First-principles data

isolated slab with 8 metal-atom layers built from bulk P42/nmc HfO2 in the (100) orientation, indexed in a 3.6 × 3.6 × 5.2 Å basis, double-sided HF adsorption, 1 per side per 37 Å² cell by r2SCAN+rVV10 (remark: not checked against measurements; it may have no barrier to the lower form; only metastable) => size of the in-plane polar shift between the cation and anion sublattices in the middle of the film 0.032 Å, out-of-plane cation–anion polar displacement magnitude δ⊥ at the film center 0.000 Å